Computed values

Compound; Case; Theory; Remark; Mean nearest-neighbor distance of As [Å]; Shortest nearest-neighbor distance of As [Å]; Longest nearest-neighbor distance of As [Å]; Displacement of As from the lattice site [Å]; Mean nearest-neighbor distance of the replaced atom in the undoped host [Å]; Mean linear lattice strain if the cell were freed [%]
bulk ZnO (P63mc) in which arsenic occupies 2.78% of the zinc positions (impurity density 1.2×10²¹ cm⁻³); periodic array of neutral dopants, at the undoped r2SCAN lattice, site symmetry m; r2SCAN; "not checked against measurements; another form is close in energy, and other methods may prefer it"; 2.047; 1.834; 2.670; 0.15; 1.973; 0.310